Computed values

When MgCd₂₄Be₇Se₃₂ (space group P4̄3m) is calculated with r²SCAN+rVV10, the average volume per atom is 25.4 A^3/atom.

When TiSnO₄ (110) (space group P4̄2₁m) is calculated with DFT (r2SCAN), the ionization energy is 7.93 eV.

When RbUBr₆ (space group R3̄) is calculated with hybrid DFT (HSE06), the calculated minimum vertical gap between the valence and conduction bands is 2.86 eV and the bandgap calculated with spin–orbit coupling (SOC) is 2.64 eV.

When Ca₄ZrN₄ (space group P1̄) is calculated with r²SCAN+rVV10, the bulk modulus B is 95 GPa.

We ran DFT (r2SCAN) on Ta₂Ge (space group I4/mcm) and found that its average volume per atom is 16.7 A^3/atom.

When DyZnSn (space group P6₃/mmc) is calculated with r²SCAN+rVV10, the bulk modulus B is 75 GPa.

We ran DFT (r2SCAN) on GdNi2 (space group Fd-3m) and found that its formation energy per atom is -0.33 eV atom⁻¹.

We ran DFT (r2SCAN) on ErAgPb (213̄1) (space group P6̄2m) and found that its surface energy σ is 1.03 J/m^2.

We ran r²SCAN+rVV10 on Sc2GeSe (space group R-3m) and found that its elongation of the equilibrium crystal habit is 1, its flatness of the Wulff construction is 1, its dominant facet family's share of the equilibrium crystal shape (ECS) area is 95 %, its weighted surface energy of the Wulff shape is 0.91 J/m^2, its formation energy E_f of 5 nm NPs is -1.273 eV atom⁻¹ and its sphericity of the equilibrium crystal shape is 0.82.

We ran DFT (r2SCAN) on Hf₅N₂ (space group C2/c) and found that its average volume per atom is 16.5 A^3/atom.

We ran RPA, on RPBE's structures on PtGeBi (110) (space group P2/m) and found that its E_ads^RPA(OH) is -0.51 eV, its O adsorption energy (RPA) is -0.37 eV and its ΔE_O* − ΔE_OH* at the RPA level is 0.14 eV.

We ran r²SCAN+rVV10 on BaGeTeO₆ (21̄1̄2) (space group P312) and found that its surface energy σ is 1.00 J/m^2.

When Zr₃TiO (space group Pm3̄m) is calculated with DFT (r2SCAN), the surface energy of the most stable facet and termination is 1.37 J/m^2 and the work function ϕ of the energetically favoured termination of the easiest-to-form crystal face is 2.83 eV.

When La5Pb3C (space group P63/mcm) is calculated with DFT (r2SCAN), the formation energy per atom is -0.70 eV atom⁻¹.

When Na₂MgSiO₄ (space group Pc) is calculated with DFT (r2SCAN), the bulk modulus B is 80 GPa.

When chalcopyrite CuInTe₂ is calculated with r²SCAN+rVV10, the elongation of the equilibrium crystal habit is 1.12, the flatness of the Wulff construction is 1, the dominant facet family's share of the equilibrium crystal shape (ECS) area is 52 %, the weighted surface energy of the Wulff shape is 0.498 J/m^2, the formation energy E_f of 5 nm NPs is -0.212 eV atom⁻¹ and the sphericity of the equilibrium crystal shape is 0.92.